Calculated properties

r2SCAN shifted to the HSE06 gap predicts that SiBPN4 (R3) has an ordinary refractive index at 589 nm of 1.87 and a refractive index for 589 nm light polarised parallel to the c-axis of 1.88.
r2SCAN predicts that LaEu2TaO6 (No. 12) has a magnetic moment per atom of 1.40 μ_B/atom.
r2SCAN predicts that Sr2AgGa (No. 123) has a main component V_zz of the EFG tensor at Sr of -0.25 ×10²¹ V/m², an electric field gradient asymmetry η at the strontium nucleus of 0.00, a Sr NQCC (absolute value) of 1.85 MHz, a max. NQR freq. (Sr) of 0.309 MHz, a main component V_zz of the EFG tensor at Ag of -2.76 ×10²¹ V/m² and an electric field gradient asymmetry η at the silver nucleus of 0.00.
r2SCAN+rVV10 gives C4H6CuO5 (No. 31) a B/G of 1.80, a longitudinal sound velocity of 4.06 km/s, a shear wave velocity of 2.30 km/s, a mean acoustic wave velocity of 2.56 km/s, a Debye temperature T_D of 370 K and a glass limit of κ_lat of 1.1 W m-1 K-1.